First-principles data

monoclinic Pt4Co5Mn (001) in C2, slab: large | RPBE | ΔE_O (RPBE): 0.75 eV